DFT results

Compound; Symmetry; Case; Method; Remark; Result
Mg2N2Ni; C2/m, no. 12; -; r2SCAN; without LO-TO splitting; highest optical phonon frequency at Γ 734 cm^-1
MoSi2-type AlCr2; -; under biaxial strain of +1.6% in the (110) plane; r2SCAN; -; atomic volume 13 Å^3/atom